DFT results

Calculations on Au at the Al position in sapphire (Al2O3) (charge 0, spin 1, about C3 symmetry, nucleus: O with 3 Al at 1.84 to 2.00 Å and 1 Au at 2.16 Å, 2.16 Å from the atom with the most spin, mean of 3 alike) with HSE06 yield a principal ¹⁷O hyperfine value (smallest in size) of -21.3 MHz, a principal ¹⁷O hyperfine value (middle in size) of -21.3 MHz, a principal ¹⁷O hyperfine value (largest in size) of -67.0 MHz and a core-polarization part of the isotropic ¹⁷O hyperfine coupling of 12.2 MHz.
With HSE06, we obtain for Ag at the Zr position in monoclinic ZrO2 (charge +2, spin 1/2, about C1 symmetry, nucleus: O with 1 Ag at 2.06 Å and 3 Zr at 2.19 to 2.38 Å, 2.72 Å from the atom with the most spin) (remark: a lower, rearranged state exists) a principal ¹⁷O hyperfine value (smallest in size) of 1.12 MHz, a principal ¹⁷O hyperfine value (middle in size) of -1.73 MHz, a principal ¹⁷O hyperfine value (largest in size) of -17.2 MHz and a core-polarization part of the isotropic ¹⁷O hyperfine coupling of 5.55 MHz.
Calculations on Hg at the Hf position in monoclinic HfO2 (charge -1, spin 1/2, about C1 symmetry, nucleus: O with 3 Hf at 2.14 to 2.21 Å and 1 Hg at 2.21 Å, 4.36 Å from the atom with the most spin) with HSE06 yield a principal ¹⁷O hyperfine value (smallest in size) of -12.8 MHz, a principal ¹⁷O hyperfine value (middle in size) of -13.0 MHz, a principal ¹⁷O hyperfine value (largest in size) of -58.5 MHz and a core-polarization part of the isotropic ¹⁷O hyperfine coupling of 12.8 MHz.
With HSE06, we obtain for Be at the Ga position in beta-Ga2O3 (No. 12) (charge 0, spin 1/2, on the Ga site with 4 O at a mean 1.84 Å, about Cs symmetry, nucleus: O with 1 Be at 1.60 Å and 2 Ga at 1.83 to 1.94 Å, 2.69 Å from the atom with the most spin, mean of 2 alike) a principal ¹⁷O hyperfine value (smallest in size) of 0.96 MHz, a principal ¹⁷O hyperfine value (middle in size) of 1.10 MHz, a principal ¹⁷O hyperfine value (largest in size) of -10.9 MHz and a core-polarization part of the isotropic ¹⁷O hyperfine coupling of 3.09 MHz.